Cr1 Mo1 W2 (P4/mmm) by GGA-PBEsol => density of states within about 0.2 eV of the Fermi energy 0.560 states/eV per atom, average vF 5.300 10⁵ m/s
YNiGe2 (Cmcm) by PET-OMAD-S (machine-learned potential) => cell volume per atom 17.2 Å3/atom